Simulation summary

Within LAK on r²SCAN geometries, an O atom (bonded to 2 In and 1 Ga; 3.81 Å from the defect) at interstitial H (charge -1; as H on metal; nearest metals In at 1.7 Å, Ga at 2.8 Å, Ga at 3.5 Å and Zn at 3.7 Å) in low-density amorphous InGaZnO4 (4.75 g/cm³) (remark: such values missed their lab check; a learned potential made the glass; usually not the lowest form at this charge) is found to have a ¹⁷O quadrupole coupling constant (C_Q) of 5.51 MHz.